Computed values

Ag2Cl6LiSb in R3, #146
functional: r2SCAN
density: 3.889 g/cm³
mean distance to the nearest neighbour: 2.596 Å
lattice constant a: 6.791 Å
lattice constant c: 17.87 Å
mean distance from the Sb site to its 6 nearest neighbours: 2.666 Å

HfN5Ta2Ti2 in R-3m, #166
functional: r2SCAN
density: 11.31 g/cm³
mean distance to the nearest neighbour: 2.173 Å
lattice constant a: 3.078 Å
lattice constant c: 37.89 Å
mean distance from the Ta site to its 6 nearest neighbours: 2.197 Å